With rev-vdW-DF2, we obtain for N2H4 on the (10-15) surface of ruthenium precovered with 5.9 C2H5 species per nm² (supercell area of 1.35 nm²) (remark: this method missed its lab check on clean surfaces; the layer has a lower arrangement that the search missed; the search may have missed a lower arrangement of the layer) an E_ads (negative if bound) of -1.00 eV and an E_ads − E_ads(clean surface), positive if weaker of 1.04 eV.